DFT results

We ran DFT-r2SCAN on PtCo2Zr8 (C2/m, no. 12) and found that its interband ε_2 at 3 eV is 18 and its interband ε_2 at 5 eV is 11.

When Zn11AuSr (C2/m, no. 12) is calculated with DFT-r2SCAN, the interband ε_2 at 0.5 eV is 118, the interband ε_2 at 0.75 eV is 71, the interband ε_2 at 1 eV is 49, the interband ε_2 at 1.25 eV is 36, the interband ε_2 at 1.5 eV is 32 and the interband ε_2 at 2 eV is 25.

When Mg3PdGa3Si2 (P-62m) is calculated with DFT-r2SCAN, the interband ε_2 at 0.5 eV is 5.4, the interband ε_2 at 0.75 eV is 21, the interband ε_2 at 1 eV is 40, the interband ε_2 at 1.25 eV is 31, the interband ε_2 at 1.5 eV is 34 and the interband ε_2 at 2 eV is 34.

We ran DFT-r2SCAN on Pt4Mg4Ca3 (Immm, no. 71) and found that its interband ε_2 at 3 eV is 9.8 and its interband ε_2 at 5 eV is 3.7.

We ran DFT-r2SCAN on Pd6Pt5Sn (Cmmm) and found that its interband ε_2 at 3 eV is 11 and its interband ε_2 at 5 eV is 4.9.

When CaAgAu2 (P4/mmm) is calculated with DFT-r2SCAN, the interband ε_2 at 0.5 eV is 22, the interband ε_2 at 0.75 eV is 33, the interband ε_2 at 1 eV is 36, the interband ε_2 at 1.25 eV is 23, the interband ε_2 at 1.5 eV is 20 and the interband ε_2 at 2 eV is 11.

We ran DFT-r2SCAN on Al2Fe3Si (P6_3/mmc, no. 194) and found that its interband ε_2 at 3 eV is 16 and its interband ε_2 at 5 eV is 14.

When FeTa2B2 (Cmmm, no. 65) is calculated with DFT-r2SCAN, the interband ε_2 at 0.5 eV is 63, the interband ε_2 at 0.75 eV is 52, the interband ε_2 at 1 eV is 42, the interband ε_2 at 1.25 eV is 38, the interband ε_2 at 1.5 eV is 28 and the interband ε_2 at 2 eV is 22.

When Pd2In2Sn (Pmmn) is calculated with DFT-r2SCAN, the interband ε_2 at 0.5 eV is 49, the interband ε_2 at 0.75 eV is 38, the interband ε_2 at 1 eV is 30, the interband ε_2 at 1.25 eV is 30, the interband ε_2 at 1.5 eV is 28 and the interband ε_2 at 2 eV is 19.

We ran DFT-r2SCAN on Zr4C2PS (P-6m2, no. 187) and found that its interband ε_2 at 0.5 eV is 12, its interband ε_2 at 0.75 eV is 20, its interband ε_2 at 1 eV is 25, its interband ε_2 at 1.25 eV is 24, its interband ε_2 at 1.5 eV is 20 and its interband ε_2 at 2 eV is 12.

When Zr6RuPd (I4/mmm) is calculated with DFT-r2SCAN, the interband ε_2 at 0.5 eV is 96, the interband ε_2 at 0.75 eV is 54, the interband ε_2 at 1 eV is 40, the interband ε_2 at 1.25 eV is 36, the interband ε_2 at 1.5 eV is 30 and the interband ε_2 at 2 eV is 25.

We ran DFT-r2SCAN on Cu2NbGe (P4/mmm) and found that its interband ε_2 at 0.5 eV is 18, its interband ε_2 at 0.75 eV is 18, its interband ε_2 at 1 eV is 23, its interband ε_2 at 1.25 eV is 17, its interband ε_2 at 1.5 eV is 14 and its interband ε_2 at 2 eV is 17.